{"compound": "the gas-phase dissociation Nb(NtBu)(OH) → Nb(NtBu) + OH", "method": "r2SCAN-D4//ωB97X-D3(BJ)", "remark": "not checked against measurements; a ground state's spin is unsure", "bond cleavage energy at 0 K [eV]": 4.74}
{"compound": "Cl atom loss from gaseous YHCl₂ to form YHCl", "method": "ωB97M-V//ωB97X-D3(BJ)", "remark": "not checked against measurements", "bond cleavage energy at 0 K [eV]": 5.42}
{"compound": "the gas-phase dissociation MoCp(CO)(NO) → MoCp(NO) + CO", "method": "r2SCAN-D4//ωB97X-D3(BJ)", "remark": "not checked against measurements; the double hybrid and the other functionals disagree; a ground state's spin is unsure", "bond cleavage energy at 0 K [eV]": 2.34}
{"compound": "gas-phase dissociation CNMe → CH2NC + H", "system": "parent molecule: methyl isocyanide", "method": "CCSD(T)//ωB97X-D3(BJ)", "remark": "not checked against measurements", "bond cleavage energy at 0 K [eV]": 4.07}
{"compound": "the gas-phase dissociation BH(NMe2)2 → BH(NMe2) + NMe2", "method": "r2SCAN-D4//ωB97X-D3(BJ)", "remark": "not checked against measurements", "bond cleavage energy at 0 K [eV]": 4.42}
{"compound": "I atom loss from gaseous SnBrI₂ to form SnBrI", "method": "ωB97M-V//ωB97X-D3(BJ)", "remark": "not checked against measurements", "bond cleavage energy at 0 K [eV]": 0.88}
{"compound": "the gas-phase dissociation ClF → Cl + F", "method": "PBE0-D3(BJ)//ωB97X-D3(BJ)", "remark": "not checked against measurements", "bond cleavage energy at 0 K [eV]": 2.54}
{"compound": "gas-phase dissociation SnMe2(NH2) → SnMe2 + NH2", "method": "PBE0-D3(BJ)//ωB97X-D3(BJ)", "remark": "not checked against measurements", "bond cleavage energy at 0 K [eV]": 2.12}
{"compound": "Br atom loss from gaseous WClBr₄ to form WClBr₃", "method": "B2GP-PLYP-D3(BJ)//ωB97X-D3(BJ)", "remark": "not checked against measurements", "bond cleavage energy at 0 K [eV]": 2.28}
{"compound": "gas-phase dissociation SnH(OMe)2 → Sn(OMe)2 + H", "method": "PBE0-D3(BJ)//ωB97X-D3(BJ)", "remark": "not checked against measurements", "bond cleavage energy at 0 K [eV]": 0.92}
{"compound": "the gas-phase dissociation TiCl(OMe)2 → TiCl(OMe) + OCH3", "method": "CCSD(T)//ωB97X-D3(BJ)", "remark": "not checked against measurements", "bond cleavage energy at 0 K [eV]": 4.82}
{"compound": "gas-phase dissociation Hguan → (CH3)2NC(NH)NCH(CH3)2 + iPr", "system": "parent molecule: N,N'-diisopropyl-N'',N''-dimethylguanidine", "method": "r2SCAN-D4//ωB97X-D3(BJ)", "remark": "not checked against measurements", "bond cleavage energy at 0 K [eV]": 2.89}
{"compound": "gas-phase dissociation TaEtCl → TaEt + Cl", "method": "ωB97M-V//ωB97X-D3(BJ)", "remark": "not checked against measurements; a ground state's spin is unsure", "bond cleavage energy at 0 K [eV]": 5.19}
{"compound": "gas-phase dissociation AsH2Ph → AsH2 + Ph", "method": "B2GP-PLYP-D3(BJ)//ωB97X-D3(BJ)", "remark": "not checked against measurements", "bond cleavage energy at 0 K [eV]": 3.15}
{"compound": "H atom loss from gaseous AlHBr to form AlBr", "method": "r2SCAN-D4//ωB97X-D3(BJ)", "remark": "not checked against measurements", "bond cleavage energy at 0 K [eV]": 1.76}
{"compound": "gas-phase dissociation SiMe3(NEtMe) → SiMe3 + NEtMe", "method": "ωB97M-V//ωB97X-D3(BJ)", "remark": "not checked against measurements", "bond cleavage energy at 0 K [eV]": 4.10}